Calculated properties

r²SCAN+U predicts that Co(NO3)2·2H2O (P21/c) has an enthalpy of formation of -0.82 eV/atom. In experiments on Co(NO3)2(H2O)2 (phase not stated), the formation enthalpy is -244.2 kcal/mol, or -0.706 eV/atom (298 K). r2SCAN predicts that Cu2CaP2 (No. 139) has an enthalpy of formation of -0.65 eV/atom. r2SCAN predicts that ordered Ba1.5Sr0.5NF (No. 8) has an enthalpy of formation of -1.99 eV/atom. r2SCAN predicts that Sn6NiY2 (No. 38) has an enthalpy of formation of -0.47 eV/atom. r2SCAN predicts that In4Pt3 (No. 166) has an enthalpy of formation of -0.56 eV/atom. r2SCAN gives SnNiZr half-Heusler an enthalpy of formation of -0.75 eV/atom. r2SCAN predicts that BiIrTh (No. 216) has an enthalpy of formation of -0.86 eV/atom. r2SCAN gives ZnFe9Ge2 (No. 164) an enthalpy of formation of 0.01 eV/atom. r2SCAN predicts that TaLi7O6 (No. 146) has an enthalpy of formation of -2.38 eV/atom. r²SCAN+rVV10 predicts that Ho2CTe (No. 166) has an enthalpy of formation of -1.14 eV/atom. r2SCAN gives OsWTa2 (No. 225) an enthalpy of formation of -0.35 eV/atom. r²SCAN+rVV10 predicts that MnCuP2Se6 (No. 1) has an enthalpy of formation of -0.32 eV/atom. r²SCAN+U gives V5BiO10 (No. 1) an enthalpy of formation of -2.34 eV/atom. r2SCAN gives FeCr9B6 (No. 87) an enthalpy of formation of -0.28 eV/atom. r2SCAN predicts that CaZrN2 (I41/amd) has an enthalpy of formation of -1.68 eV/atom. r2SCAN predicts that PdMn2B (No. 63) has an enthalpy of formation of -0.25 eV/atom. r2SCAN predicts that Ti4MgO8 (No. 216) has an enthalpy of formation of -3.18 eV/atom. r²SCAN+U gives Cu2FeI4 (I-42m) an enthalpy of formation of -0.39 eV/atom. r2SCAN gives Pb2NaS3 (No. 71) an enthalpy of formation of -0.75 eV/atom. optB86b-vdW predicts that HfTe5 (No. 63) has an enthalpy of formation of -0.42 eV/atom. r2SCAN gives CaSO4 (No. 180) an enthalpy of formation of -2.38 eV/atom. Experimentally, it has a formation enthalpy of -336.58 kcal/mol (soluble form α, 298 K). r2SCAN gives Hf2TiO6 (Pbcn) an enthalpy of formation of -3.62 eV/atom. r2SCAN predicts that CoFeB2 (No. 26) has an enthalpy of formation of -0.23 eV/atom. HSE06 gives AlCa3As3 (No. 62) an enthalpy of formation of -1.19 eV/atom.